At the HSE06 ΔSCF on r2SCAN+rVV10 geometries level, a Zr atom (bonded to 3 N and 5 C, and to O of the surface) of intact adsorbed ZrCp(NMe2)3 on dried a-SiO₂ with strained, exposed Si atoms and 1.4 free OH groups per nm² (coverage 0.69 per nm²) (remark: not checked against measurements; one small patch, and a learned potential made the glass; the surface is metastable, as it has a lower form; partly dissociated, with a bond stretched by over 18%; at best metastable, as a reacted form is lower; less sure for a transition metal in a compound) shows a zirconium 3d5/2 core-level binding-energy shift relative to gas-phase CpZr(NMe2)3 Zr bonded to 3 N and 5 C of 2.12 eV.

According to RPBE//rev-vdW-DF2, Ru(C6H6)(chd) adsorbed on Al-terminated RuAl(100) precovered with 16.1 H per nm² (1.61 nm² cell, chd: 1,3-cyclohexadiene) (remark: the same calculation in rev-vdW-DF2 missed its lab check on clean surfaces) has an adsorption energy ΔE_ads (exothermic negative) of -0.07 eV.

According to r2SCAN, an O atom (bonded to 4 In; 3.92 Å from the defect) at interstitial H (charge -1; as a hydroxyl; nearest metals Zn at 2.5 Å, In at 2.6 Å, In at 2.6 Å, In at 2.7 Å and In at 3.1 Å) in amorphous In-Zn oxide (In:Zn = 5:1) (remark: not checked against measurements; a learned potential made the glass; it may ionize in a larger cell; metals trap two of the electrons, and in HSE06 such forms are almost never as stable as charge +1; includes a lasting rearrangement of the glass; without the cell's charged background, about 0.2 eV higher per unit of positive charge; with the core hole its sign may differ) has an initial-state O 1s core-level shift (CLS) from the mean O binding energy in the defect-free film of 0.05 eV and an O 1s BE shift (initial state only, same atom, defective minus pristine) of 0.01 eV.

According to r2SCAN, Mn migration by the interstitial mechanism in monoclinic ZrO2 in P21/c (path: the lowest for long-range travel along one line, charge +2) (remark: a change of spin could lower the barrier; a rival form or path lies close; the supercell may bias an open shell's anisotropy; not checked against measurements) has a biaxial strain sensitivity of the activation energy for migration, (001) plane, tension positive of -47 meV/% and a strain derivative of the migration barrier for uniaxial stress along [100] (tensile strain positive) of 12 meV/%.

At the LC-ωPBE-D3(BJ)/SMD//B3LYP-D4 level, the aqueous cleavage of the Si-Cl bond of Si(SiH3)3-Cl (a cluster model of silicon after a halogen's etch) by HF (no further explicit waters, etchant at 1 mol/L, direct path with no adduct) (remark: this method missed its lab check) shows a Gibbs free energy barrier at 25 °C (largest rise from the reactants or any preceding minimum) of 166.7 kJ mol⁻¹ and a log₁₀(k_TST/s⁻¹) per bond (25 °C, [etchant] = 1 M) of -16.4.

According to rev-vdW-DF2, the reaction NiH(tmeda)Cl* → Ni(tmeda)Cl* + H* on Al-terminated Ni2Al3(10-11) (tmeda: tetramethylethylenediamine) (remark: this method missed its lab check) has an activation energy from the adsorbed reactant of 0.51 eV.

At the PW6B95-D3(BJ)//ωB97X-D3(BJ) level, the gas-phase silylation Rh(EtCp)(cod) + SiH4 → Rh(SiH3)(cod) + EtCpH (EtCpH: 1-ethylcyclopentadiene, cod: 1,5-cyclooctadiene) (remark: not checked against measurements; part of the path wasn't followed, so the barrier may be higher; a lower saddle may exist) shows a 298 K enthalpy of the transition structure for elementary step 2 of 2 on the singlet PES relative to infinitely separated reactants of 134.6 kJ mol⁻¹.

According to ωB97X-D3(BJ), the gas-phase formation of Hf(CH₃O)₃Cl and HCl from Hf(CH₃O)₂Cl₂ and CH₃OH by protonolysis has a Hf–O internuclear separation for the new bond in the first-listed product of 1.91 Å, a Mayer bond order of the new Hf-O bond in the first product of 1.04, a net atomic charge of Hf in the first product by Hirshfeld partitioning of 0.82 e, a newly formed H–Cl bond distance in product 2 of 1.28 Å and a Mayer bond order of the new H-Cl bond in the second product of 0.99.

According to optB88-vdW//rev-vdW-DF2, MoF₅ on Si/Mo(110) at an Si precoverage of 10.7 atoms/nm² (1.12 nm² cell) (remark: the same calculation in rev-vdW-DF2 missed its lab check on clean surfaces; a ligand has nearly left the adsorbed molecule; an adsorbed state may be short-lived; it may split as it lands) has a change in adsorbate binding energy from the clean surface (positive = weakened, negative = strengthened) of 1.53 eV.

According to r2SCAN, a defect pair of substitutional Al on the Si site and a Si antisite on the Hf site in hafnon (hafnium(IV) silicate) (in its lowest form at each charge) (remark: the pair may not be bound; not checked against measurements) has a relaxation volume in charge state -3 with the Fermi level at the valence band maximum of 17.0 Å^3, a relaxation volume in charge state -3 with the Fermi level at the conduction band minimum of 5.1 Å^3, a gradient of formation energy against tensile biaxial strain, (001) plane, charge -3, p-type limit (E_F at VBM) of -239 meV/%, a lowest slope of formation energy vs. tensile strain among defect orientations, uniaxial stress along [100], charge -3, Fermi level at the valence band maximum of -119 meV/% and an upper limit over orientations of the formation energy vs. tensile strain slope, uniaxial stress along [100], charge -3, Fermi energy at the valence band edge of -108 meV/%.

According to PW6B95-D3(BJ)//ωB97X-D3(BJ), gas-phase ligand exchange between WH(CH₃)₅ and BH₃ to form WH₂(CH₃)₄ and BH₂CH₃ (remark: not checked against measurements) has a ΔH of reaction at 298 K of -64.5 kJ mol⁻¹.

At the HSE06 level, a defect pair of substitutional Si on the Hf site and the O self-interstitial in HfO₂ (hafnium(IV) oxide) in Pca2₁, orthorhombic (charge -1, spin 1/2, about C1 symmetry, nucleus: O with 1 O at 1.98 Å and 3 Hf at 2.03 to 2.19 Å, 1.98 Å from the atom with the most spin) (remark: this charge is never the stable one; the electron may be partly the host's own) shows a ¹⁷O principal hyperfine coupling constant (smallest in magnitude) of 11.9 MHz, a ¹⁷O HFC principal value A_ii (second largest in magnitude) of 12.5 MHz, an oxygen-17 hyperfine interaction tensor eigenvalue farthest from zero of -219 MHz and a core contribution to the ¹⁷O Fermi contact term of 66.2 MHz.

According to PBEsol, an isolated Mo adatom on Au(111) under 3% biaxial compressive strain (remark: the same calculation in r2SCAN+rVV10 missed its lab check on metal adatoms; the adatom is metastable, as it's lower once it enters or rearranges the surface) has an adsorption energy referenced to the isolated gas-phase atom (negative if bound) of -2.852 eV.

According to r2SCAN, a Ga atom (neighbours O at 1.78, 1.91 and 1.92 Å; H at 1.59 Å; nearest metal Ga at 2.97 Å; 1.59 Å from the defect) at an O vacancy holding one H (charge +1; as H on metal; the missing O was bonded to 4 Ga; nearest metals Ga at 1.9 Å, Ga at 2.2 Å, Ga at 2.3 Å, Ga at 2.5 Å and Ga at 3.3 Å) in In-Ga-O in the amorphous phase (In:Ga at. ratio 1:5) (remark: such values missed their lab check; a learned potential made the glass) has a ⁷¹Ga quadrupolar coupling constant C_Q of 29.6 MHz and an electric-field-gradient (EFG) asymmetry η of 0.73.

According to rev-vdW-DF2, the reaction AlH(N(CH3)3)* → AlH* + N(CH3)3* on Al-terminated NiAl(100) (remark: this method puts whole depositions too far uphill) has a ΔE_r (each adsorbed species calculated separately) of -0.08 eV.

According to r2SCAN, Hf on Ge's site next to a vacancy of Ge in α-quartz GeO2 in P3121 (charge 0) (remark: such values missed their lab check) has an initial-state ΔBE(O 1s) vs. defect-free crystal (single atom at r = 4.0 Å from defect center) of -0.20 eV, an initial-state ΔBE(O 1s) vs. defect-free crystal (single atom at r = 4.4 Å from defect center) of -0.01 eV and an initial-state ΔBE(Ge 2p) vs. defect-free crystal (single atom at r = 5.1 Å from defect center) of 0.31 eV.

At the RPBE//rev-vdW-DF2 level, the dissociation of adsorbed Si₃H₈ into adsorbed SiH₃SiHSiH₃ and H on Cl-covered, Si-terminated tetragonal MoSi₂(112) (8.1 Cl nm⁻²) (1.24 nm² cell) (remark: the surface itself rearranges; the layer has a lower arrangement that the search missed; the layer rearranges into a higher form than its reference, and a lower one may exist; may include a further rebuilding of the surface; the reactant is unbound in this method, so this means little) shows an activation energy from the adsorbed reactant of 2.55 eV.

According to RPBE on r2SCAN geometries, the recoil ejection of OH from the surface of Si₀.₅Ge₀.₅(100) (2×1), H-capped on every dimer atom, with 13.1 nm⁻² of extra O added (kick along the outward normal to the group OH as a whole, which has 1 O-Si bond to the surface and whose O lies 0.26 Å below the highest atom, 1.22 nm² cell at 0 K) (remark: not checked against measurements) has a frozen-geometry removal energy E_rem of neutral OH of 5.49 eV.

At the PBEsol ΔSCF on r2SCAN+rVV10 geometries level, a surface Ta atom (bonded to 5 N, and to N of the adsorbate; 0.6 Å below the adsorbate-free surface's top heavy atom; one of 2 alike) beside intact adsorbed SiH(NMe2)3 on distorted, bare (100) slab of cubic TaN (coverage 0.65 per nm²) (remark: its lab check passed, but had no case like this; the thin slab distorts; the surface is metastable, as it has a lower form; the slab is probably too thin, so it may be 0.4 eV off; its calibration, in a metal, may not carry over) shows a binding energy of the Ta 4f7/2 photoemission line (zero at the Fermi level, calibrated using one measured line) of 23.61 eV.

At the PBE0-D3(BJ) on r2SCAN+rVV10 geometries level, one N2 molecule in amorphous Y2Si2O7 (remark: not checked against measurements; a learned potential made the glass; in some cells a lower path may be missing) shows a median of E_TS − E_gas for permeation over 5 cells (TS: highest point of the easiest path through the glass, gas: free-gas reference state) of 3.33 eV and a diffusion energy barrier ΔE_diff (top of the easiest pathway through the glass, with the lowest-energy site as zero), median value for 5 cells of 2.79 eV.

At the DD-RSH-CAM level, Cu on In's site in zinc-blende InP in F-43m (remark: a charge may not be stable; a further charge may be stable; this method missed its lab check) shows a lower limit of the stable charge states of -2 e.

At the collision-limit rate theory on ωB97M-V//ωB97X-D3(BJ) level, the gas-phase formation of RhH₂Cl and HCl from RhHCl₂ and H₂ by protonolysis (remark: this method missed its lab check on rates; no saddle was found, and the real rate may be far lower; one step's saddle wasn't found in DFT; the pair may lose H2 instead; needs a change of spin, so may be far slower) shows a log10 of an upper bound on the reaction probability per collision (100 °C, singlet path, high-pressure limit) of -1.5, a log10 of an upper bound on the reaction probability per collision (200 °C, singlet path, high-pressure limit) of -1.2, a log10 of an upper bound on the reaction probability per collision (300 °C, singlet path, high-pressure limit) of -1.0 and a log10 of an upper bound on the reaction probability per collision (400 °C, singlet path, high-pressure limit) of -0.9.

At the HSE06-D3(BJ)//r2SCAN+rVV10 with a ωB97M-V cluster correction level, the reaction H* + H* → H2(g) (recombinative desorption) at facing atoms of two dimer rows (Ge-H and Sn-H) on Ge(001)-(2×1):H (2.56 nm² cell) (remark: r2SCAN+rVV10 missed its lab check on barriers) shows an activation barrier of 2.29 eV.

At the r2SCAN+rVV10 level, the reaction ZrCl4 → ZrCl3* + Cl* (dissociative adsorption) on bare wurtzite ZnO(10-10) (1.34 nm² cell) (remark: charges from the smooth valence density) shows a total Bader charge of the atoms that came from the gas, at the transition state of -0.08 e and a summed Bader charge of the atoms from the gas phase in the adsorbed-product state of -0.05 e.